Computed values

DFT-r2SCAN run on LaScGaAl in F-43m finished: dip position in the reflection spectrum = 480 nm, reflectivity at the bottom of the spectral dip = 56 %
DFT-r2SCAN run on Ca3Zn3Ga8 in Immm finished: dip position in the reflection spectrum = 670 nm, reflectivity at the bottom of the spectral dip = 61 %
DFT-r2SCAN run on YIr2 in P63/mmc finished: dip position in the reflection spectrum = 720 nm, reflectivity at the bottom of the spectral dip = 58 %
DFT-r2SCAN run on NaCl-type AmP finished: dip position in the reflection spectrum = 540 nm, reflectivity at the bottom of the spectral dip = 28 %